Simulation summary

Calculations on a sheet of PbSe with PBEsol yield an ionization energy of 4.40 eV.
With PW91, we obtain for an isolated sheet of MoSe4W an ionization energy of 5.26 eV.
With r²SCAN, we obtain for an isolated sheet of BiITe (biaxial in-plane strain ε = -1%) (remark: doubtful) an ionization energy of 6.18 eV.
With r²SCAN, we obtain for an isolated sheet of Se2Sn an ionization energy of 6.38 eV.